{"compound": "(110)-oriented Sc4Y surface", "space_group": "No. 87", "system": "film thickness 10.4 Å", "method": "r²SCAN", "workfunction [eV]": 3.05}
{"compound": "Y6RuI10", "space_group": "P-1", "system": "neutral I interstitial, 34-atom cell", "method": "LDA", "remark": "doubtful", "total spin magnetic moment of the cell [μB]": 0.027, "largest local spin magnetic moment μ_spin [μB]": 0.004}
{"compound": "Al2AgAu2Sr", "space_group": "No. 164", "method": "GGA-PBEsol", "N(E) within ~0.2 eV of E_F [states/eV per atom]": 0.378, "G_VRH [GPa]": 37.04, "polycrystalline Young's modulus (Hill) [GPa]": 95.38, "second-order elastic constant C11 [GPa]": 156.2, "second-order elastic constant C12 [GPa]": 60.07, "second-order elastic constant C13 [GPa]": 46.51}
{"compound": "NiCO5", "space_group": "P1", "system": "neutral O interstitial, 35-atom cell, from the pure elements", "method": "r2SCAN+rVV10", "remark": "doubtful: a missing or small moment may come from starting with too little spin, or none", "defect formation energy [eV]": 1.34}